Simulation summary

crystal & theory & calculated band-gap energy [eV] \\
\hline
spinel Co$_{3}$S$_{4}$ & rev-vdW-DF2 & 0.00 \\